Calculated properties

trigonal rubidium lithium chromium bromide (Rb2LiCrBr6) (P-3m1), (10-10) facet, 6.3 Å thick layer
functional: DFT-PBEsol
ionization potential: 5.21 eV

hexagonal Y-Ga-Bi compound Y6GaBi2 (P-62m)
functional: DFT-PBEsol
density of states within about 0.4 eV of the Fermi level: 1.385 states/eV per atom

rhombohedral magnesium nickel fluoride (MgNi3F8) (R-3m)
functional: DFT-HSE06
largest spin moment on one atom: 1.728 μB

tetragonal yttrium indium selenide (Y4InSe3) (I4/mmm)
functional: DFT (LDA)
volume: 23.7 Å³ per atom

monoclinic titanium platinum silicide (Ti3PtSi4) (Pm), neutral Si monovacancy (site 3 of 4), 32-atom simulation cell
functional: DFT-r2SCAN
density of states within about 0.4 eV of the Fermi level: 0.549 states/eV per atom

monoclinic Mg-Pt-Ni compound Mg8Pt2Ni (C2/m)
functional: DFT-r2SCAN
volume: 18.0 Å³ per atom

monoclinic Cd4Hg4S5Te3 (Pm), Sb on the Te site (site 1 of 3), substitution level 1/6
functional: DFT-HSE06
remark: doubtful
net spin moment of the cell: 0.500 μB
largest spin moment on one atom: 0.230 μB

rock salt BaPo
functional: PBEsol+D3
longitudinal speed of sound in a polycrystal: 2.892 km/s
transverse speed of sound in a polycrystal: 1.612 km/s
elastic Debye temperature: 152.6 K

rhombohedral Mo-Cr-Mn compound Mo2CrMn3 (R-3m), W on the Mo site, substitution level 1/8
functional: DFT (LDA)
density of states within about 0.4 eV of the Fermi level: 1.497 states/eV per atom
net spin moment of the cell: 0.034 μB
largest spin moment on one atom: 0.005 μB

monoclinic Mn-Co-Pt-Ni compound Mn2CoPtNi8 (P2/m)
functional: SOGGA11
remark: doubtful: it includes the strain energy of another functional's geometry
formation energy: -0.04 eV per atom

monoclinic titanium vanadium carbide (Ti3V2C5) (C2/m), neutral C monovacancy (site 2 of 3), 30-atom simulation cell
functional: rev-vdW-DF2
density of states within about 0.4 eV of the Fermi level: 0.324 states/eV per atom

hexagonal Ca2Cu2PAs (P-6m2)
functional: TM
density of states within about 0.4 eV of the Fermi level: 0.221 states/eV per atom